Computed values

[r2SCAN+D3(BJ)-ATM] stannite Cu2ZnSiTe4 [I-42m], Ti on the Zn site, 1 in 5: net spin magnetic moment per cell = 2 Bohr magnetons, maximum atom-resolved spin moment = 1.596 Bohr magnetons